sphalerite (zinc sulfide), complex of an Ag dopant on a Zn site and a S vacancy defect, defect charge of -1 by r²SCAN → Bader charge of Zn (mean over 3 atoms 2.6 Å from the defect's centre) 0.77 e, Bader charge of S (mean over 3 atoms 2.8 Å from the defect's centre) -0.92 e, Bader charge of S (mean over 3 atoms 3.9 Å from the defect's centre) -0.94 e, Bader charge of Zn (mean over 5 atoms 3.9 Å from the defect's centre) 0.93 e, Bader charge of Zn (mean over 3 atoms 4.7 Å from the defect's centre) 0.94 e, Bader charge of S (mean over 3 atoms 4.7 Å from the defect's centre) -0.94 e
an extra Zn atom in amorphous Ta4N, relaxed from the largest voids, mean over sites by r²SCAN (remark: a learned potential made the glass) → Bader charge of Zn (at rest) -0.81 e, Bader volume of Zn (at rest) 15.0 Å³, magnetic moment of Zn (at rest) 0 μB, distance from Zn to its nearest atom (at rest) 2.48 Å
WC (tungsten carbide) in P-6m2, Zn_{i} diffusion by r²SCAN → Bader charge of Zn (at the transition state) 0.05 e, magnetic moment of Zn (at the transition state) 0 μB, relaxation volume (at the transition state) 15.0 Å³, shortest Zn-C distance (at the transition state) 1.93 Å, shortest Zn-W distance (at the transition state) 2.24 Å